Computed values

anatase TiO2 supercell of 24 formula units with 2 Ti replaced by La and 1 O vacancy, lowest arrangement found, stress-free, space group Pmm2, the ideal anatase cell's axes a ≤ b by PBEsol (remark: the same calculation in PBEsol on the r2SCAN+rVV10 structure missed its lab check; the anatase cell is partly reconstructed) => optical relative permittivity parallel to a 6.49, ε^∞_bb 6.35, optical dielectric constant along the c axis 6.02
aqueous [Ti(SO3)(OH)2(H2O)2], distorted octahedral, singlet, ligand bound by 2 O; ligand, in any protonation state: sulfite by ωB97M-V/SMD//B3LYP-D4 with no outer waters => lowest Wiberg bond order from Ti to the ligand's O 0.52, highest Wiberg bond order from Ti to the ligand's O 0.65, lowest Ti–OH WBI 1.05, Ti–OH Wiberg bond order (highest value) 1.06, WBI_min(Ti–OH2) 0.27, largest Ti–O(water) Wiberg bond index 0.33
reactant complex for the gas-phase reaction of Si(CH3)3(OCH3) with Si(OH)(OSiH3)3 to give Si(CH3)3(OSi(OSiH3)3) and CH3OH, singlet; second reactant: a molecular model of a lone silanol; surface modeled: silica by PBE0-D3(BJ)//ωB97X-D3(BJ) (remark: not checked against measurements) => ΔH_298 with respect to the isolated reactants -45.5 kJ mol⁻¹
Si-Si bond cleavage in SiH2(OH)-SiH3 (a cluster model of silicon) by OH⁻ in aqueous solution, 3 further explicit waters, etchant at 1 mol/L, associative path by ωB97M-V/SMD//B3LYP-D4 (remark: this method missed its lab check) => gas-phase electronic energy component of the Gibbs free energy of activation at 25 °C 36.1 kJ mol⁻¹, continuum solvation term of the activation Gibbs energy ΔG‡ at 25 °C 8.5 kJ mol⁻¹, vibrational zero-point term in the activation Gibbs energy at T = 25 °C -1.9 kJ mol⁻¹, thermal enthalpy part of the Gibbs energy barrier at 25 °C -4.9 kJ mol⁻¹, activation entropy term −TΔS‡ at 25 °C 12.2 kJ mol⁻¹
interstitial B at the Σ3 (111)[1-10] symmetric tilt grain boundary in bcc Mo, one B atom per 0.17 nm² of boundary, pulled along its normal at 0 K with the lateral lattice held, 30-site bicrystal 4.5 Å across at its narrowest with boundaries 14 Å apart by RPBE (remark: not checked against measurements) => ideal tensile strength change vs. pristine GB -11.7 %
hydrogen interstitial defect in amorphous In-Ga-Zn oxide of metal composition In:Ga:Zn = 4:2:3, mean over O sites bonded to 2 Ga + 1 Zn by r²SCAN (remark: a learned potential made the glass; not checked against measurements) => energy relative to the average O site, charge +1 -0.04 eV
amorphous In-Ga-O with In:Ga = 3:1, O atom (bonded to 3 In and 1 Ga; 2.65 Å from the defect) at an O vacancy (charge 0; the missing O was bonded to 3 In and 1 Ga; nearest metals Ga at 1.6 Å, In at 1.9 Å, In at 2.4 Å, In at 2.5 Å and In at 3.7 Å) by HSE06 on r²SCAN geometries (remark: such values missed their lab check; a learned potential made the glass; the sign means little, as η is near 1) => nuclear quadrupole coupling constant C_Q of ¹⁷O 1.75 MHz
(10-10) surface of fluorinated wurtzite-type ZnO, 11.9 F atoms/nm², reaction Zn* + 2 F* + CH4(g) → Zn vacancy + ZnF(CH3)(g) + HF(g) at a top Zn atom (originally bonded to 4 F and 1 O), 1.34 nm² cell by r²SCAN+rVV10 (remark: this method missed its lab check on which materials etch; the surface is metastable, as it has a lower form) => overall reaction energy per atom removed 3.38 eV
amorphous Al2O3 on single-layer WSe2, model's 32 Se atoms bonded to three W in the monolayer WSe2 in a stack by PBEsol on HSE06+D3(BJ) geometries (remark: atoms' shifts narrowly missed their lab check; one small model of the interface) => mean initial-state Se 3d binding-energy shift (relative to the mean line inside the monolayer WSe2) 0.00 eV, lowest initial-state Se 3d binding-energy shift (relative to the mean line inside the monolayer WSe2) -0.06 eV, highest initial-state Se 3d binding-energy shift (relative to the mean line inside the monolayer WSe2) 0.15 eV
gas-phase reaction AlH2Cl → AlHCl + H by a collision-limit estimate on PBE0-D3(BJ) with Lindemann falloff (remark: not checked against measurements) => log10 of an upper bound on the rate constant in s⁻¹ at 300 °C, in 100 Pa of N2 -17.9
metallic rhodium (space group #225), substrate-free layer, 3.08 nm thick, parallel to the (111) plane, 14 atomic layers by r²SCAN (remark: this method missed its lab check on elements' work functions; magnetic here, unlike the bulk, perhaps spuriously) => electron work function 5.14 eV
CH3C* dissociation to CH2C* + H* on Si-terminated PtSi(011) (cell axes ordered b < a < c) by optB88-vdW//rev-vdW-DF2 (remark: not checked against measurements; the surface itself rearranges) => ΔE_rxn (species adsorbed separately) -0.06 eV
Zr2Ni12P7 (space group #174), r2SCAN structure by r²SCAN + spin-orbit coupling + Boltzmann transport with a constant mean free path (remark: not checked against measurements) => three-axis average of the transverse orbital MR at a field-mean free path product of 100 T nm 2.3 %, three-axis average of the transverse orbital MR at a field-mean free path product of 1000 T nm 65 %, longitudinal orbital MR ratio [ρ(B) − ρ(0)]/ρ(0) at Bℓ = 100 T nm, three-axis mean 0.69 %, longitudinal orbital MR ratio [ρ(B) − ρ(0)]/ρ(0) at Bℓ = 1000 T nm, three-axis mean 14 %
amorphous Ga-Zn oxide (Ga:Zn = 1:2), O atom (bonded to 1 Ga and 3 Zn; 2.92 Å from the defect) at an O vacancy (charge 0; the missing O was bonded to 4 Zn; nearest metals Zn at 1.5 Å, Zn at 1.5 Å, Zn at 1.8 Å, Ga at 2.9 Å and Zn at 3.0 Å) by r²SCAN (remark: not checked against measurements; a learned potential made the glass; with the core hole its sign may differ) => initial-state oxygen 1s core-electron binding energy minus its mean value in the film without defects 0.33 eV, initial-state O 1s core-level shift (CLS) from the same atom's binding energy in the pristine structure 0.16 eV
gas-phase reaction Ru(C2H5)Cp(CO) + Si(CH3)(OSiH3)3 → Ru(Si(OSiH3)3)(C2H5)(CH3)Cp(CO), second reactant: a molecular model of a methyl; surface modeled: a low-k organosilicate by PBE0-D3(BJ)//ωB97X-D3(BJ) (remark: not checked against measurements; another of the model's groups binds in the highest saddle, which may lie too low; part of the path wasn't followed, so the barrier may be higher) => singlet TS enthalpy relative to isolated reactants (T = 298 K) 63.3 kJ mol⁻¹
amorphous InGaZnO4 with a low mass density of 5.53 g cm⁻³, O atom (bonded to 2 In, 1 Ga and 1 Zn; 3.98 Å from the defect) at interstitial H (charge +1; as a hydroxyl; nearest metals Ga at 2.3 Å, In at 2.8 Å, In at 2.9 Å, In at 3.2 Å and In at 3.3 Å) by HSE06 on r²SCAN geometries (remark: such values missed their lab check; a learned potential made the glass) => nuclear quadrupole coupling constant C_Q of ¹⁷O -2.18 MHz